O at the Σ11 (332)[1-10] symmetric tilt grain boundary in bcc Mo, most stable interstitial site, one solute atom per 0.93 nm²
functional: r2SCAN meta-GGA
remark: this method missed its lab check
segregation energy from an interstitial site in bulk Mo (negative if bound): -2.60 eV